Calculated properties

1. LaRuZn, (10-10) film, about 12 Å thick (on the ordered crystal's own axes), with Nd for the outermost La: PBEsol net moment 0.33 μB per atom